Simulation summary

We ran HSE06 hybrid DFT on an Al-vacancy complex (V$_{\mathrm{Si}}$–Al$_{\mathrm{Si}}$) in diamond cubic Si (charge -1, spin 1, about D3d symmetry, nucleus: Si with 4 Si at 2.34 to 2.36 Å, 2.35 Å from the atom with the most spin, mean of 12 alike) (remark: the ground state is unsure; the isotropic part lacks core polarization) and found that its isotropic ²⁹Si hyperfine coupling a is -1.12 MHz and its axial ²⁹Si hyperfine coupling b (A∥ = a + 2b) is -1.28 MHz.

When O on C's site next to interstitial H in 4H-SiC (P63mc) (4H polytype, charge 0, spin 1/2, on the quasi-cubic site of C, about C1 symmetry, nucleus: Si with 1 H at 1.74 Å and 3 C at 1.86 to 1.89 Å, with the most spin) is calculated with HSE06 hybrid DFT (remark: this charge is never the stable one; the isotropic part lacks core polarization), the isotropic ²⁹Si hyperfine coupling a is -438 MHz and the axial ²⁹Si hyperfine coupling b (A∥ = a + 2b) is -48.7 MHz.